DFT results

- baddeleyite-type hafnium oxide, arsenic on the oxygen site, 3-coordinate O site, mean O–Hf bond length 2.08 Å, spin-only moments 0 μB (charge +3) and 1 μB (charge +2), charge +3 in a higher-lying local minimum: HISS (remark: it has rearranged away from the named sites; one charge is never the lowest (negative U); the host also self-traps holes; such barriers missed their lab check, and real ones can be far lower) classical hole capture barrier at charge +2 from the configuration coordinate diagram 1.44 eV, hole capture barrier from Marcus theory (initial charge state +2) 0.27 eV
- gas-phase ligand exchange IrCp(CO)2 + AlCl3 → IrCl(CO)2 + AlCpCl2: PBE0-D3(BJ) on a saddle from the learned potential OrbMol-v2 (remark: not checked against measurements; DFT didn't confirm this saddle) electronic energy of the transition state for step 1 of 2 on the singlet pathway relative to the separated reactants 30.6 kJ/mol
- α-cristobalite SiO2(101) with 4.9 single silanols per nm², O atom (in Cl3H2HfO3Si; bonded to Si and Hf) of the adsorbed product of the step Si-O-H* + HfCl4 → Si-O-HfCl3* + HCl (earlier: SiCl4 binds at O-H and loses Cl as HCl, then H2O replaces the grafted group's Cl with OH, releasing HCl (three times)), coverage 0.61 per nm²: r²SCAN+rVV10 (remark: the product may have lower forms) O–Si bond length 1.63 Å, O–Hf bond length 1.90 Å, height along the surface normal, measured from the adsorbate-free slab's topmost heavy atom 1.9 Å
- Si2N2O (amorphous), reaction Si-O + NH3 → Si-NH2 + H-O of one molecule with one Si-O bond, for one 1.63 Å Si–O bond selected for low transition-state energy, attacked Si coordinated by 3 O and 1 N, leaving O by 2 Si, Si–O–Si angle 120°: transition-state theory on r²SCAN+rVV10 (remark: not checked against measurements; a learned potential made the glass; the attacked bond doesn't fully break; no tunnelling or back reaction) log₁₀ A (pre-exponential factor A in s⁻¹, with zero-point correction, 900 °C) 13.6